DFT results

crystal; symmetry; case; method; result
CuBSe2; Pna21; tellurium replacing selenium (site 1 of 2), on 1 of 16 sublattice sites; r²SCAN; "length of lattice vector a 6.157 angstrom; cell parameter along the b axis 7.428 angstrom; c 6.027 angstrom; ⟨d⟩ from the doped site to its 4 NNs 2.368 angstrom; ΔV/V (per-atom volumes) 1.598 %"
Cu2ZnSnS4; I-4; silicon replacing tin, doped with 20% silicon; HSE; "length of lattice vector a 5.424 angstrom; c 10.79 angstrom; ⟨d⟩ from the doped site to its 4 NNs 2.158 angstrom; ΔV/V (per-atom volumes) -1.867 %"